A15 niobium stannide (+2% equibiaxial strain in (001)) was studied in LDA (VWN), where its D(E) averaged from about 0.2 eV below to about 0.2 eV above E_F equals 1.307 states/eV per atom.

Within r2SCAN, monoclinic PbSn3O8 in Pm (+2% equibiaxial strain in (001)) (remark: doubtful: two programs disagree under PBEsol) is found to have a distance from tin to the furthest atom in its first coordination sphere of 2.264 angstrom.

monoclinic Sn2Ti5ZrO in Cm was studied in SOGGA, where its computed E_g equals 0.0 eV.

trigonal Sn4Ru6Pd in P3m1 was studied in PBEsol, where its cell volume per atom equals 16 A^3/atom.

monoclinic aluminium niobate (uniaxially strained by +0.8% along [010]) was studied in r2SCAN+rVV10, where its computed E_g equals 4.0 eV.

Within PBEsol, trigonal CaSrNI in P-3m1 is found to have a Hill-averaged shear modulus G_H of 31.11 GPa, an aggregate Young's modulus Y (VRH) of 77.58 GPa, a ΔE relative to R-3m of -1.13 meV atom⁻¹, a Poisson's ratio (Hill) of 0.247 and an isotropic aggregate V_P of 4.468 km s⁻¹.

Within PBEsol, orthorhombic Al5P2AsSb2 in Imm2 is found to have a frequency of the lowest Γ-point optical mode (negative values denote imaginary frequencies) of 54.25 1/cm.

Within PET-MAD-S 1.6 (machine-learned potential), tetragonal Al2AuPd in P4/mmm is found to have a Hill-averaged shear modulus G_H of 32.06 GPa, an aggregate Young's modulus Y (VRH) of 89.55 GPa, a ΔE relative to P-3m1 of -87.19 meV atom⁻¹, a Poisson's ratio (Hill) of 0.397, an isotropic aggregate V_P of 4.354 km s⁻¹ and a polycrystalline transverse sound velocity of 1.803 km s⁻¹.

orthorhombic GaAl5Sr4 in Amm2 was studied in HSE06, where its ΔE_f equals -0.3 eV per atom.

Within PBEsol, Al2Ga2BP5 in R3m (R3m order with 29% unlike pairs) is found to have a ΔE_f of -0.3 eV per atom.

orthorhombic Al5AuMoTa in Pmm2 was studied in PET-MAD-S 1.6 (machine-learned potential) (remark: without LO-TO splitting), where its top zone-centre optical mode equals 381 1/cm.

rhombohedral Al5Sb4As in R-3m was studied in r2SCAN, where its D(E) averaged from about 0.2 eV below to about 0.2 eV above E_F equals 0.415 states/eV per atom.